DFT results

MgMnRuGa (space group F-43m, no. 216) | r²SCAN | CIELAB lightness L*: 80 | a* coordinate in CIELAB color space: -4 | colour coordinate b*: 1 | chroma (C*ab): 4
Ag2PdGeSe4 (space group I-4, no. 82) | r2SCAN+rVV10 | average atomic basin volume of silver from Bader analysis: 22.6 Å³ | average atomic basin volume of palladium from Bader analysis: 22.0 Å³ | average atomic basin volume of germanium from Bader analysis: 16.8 Å³ | average atomic basin volume of selenium from Bader analysis: 27.8 Å³